Simulation summary

Q: What does r²SCAN+rVV10 give for TiTaO4 (P21/c) (remark: doubtful: it includes the strain energy of another functional's geometry)?
A: The heat of formation is -3.2 eV/atom.

Task: estimate the PET-OMat-S (machine-learned potential) result for the NbAu2(11-20) surface (P6/mmm) (9.2 Å slab).
Answer: surface energy 1.6 J/m²

Task: estimate the HSE result for ScZn3GaO6 (R3m).
Answer: unit-cell parameter a 3.262 Å and lattice constant c 41.29 Å

Q: What does r²SCAN give for the (110) surface of HfCrRuAl (F-43m) (19.8 Å film)?
A: The surface energy is 2.4 J/m².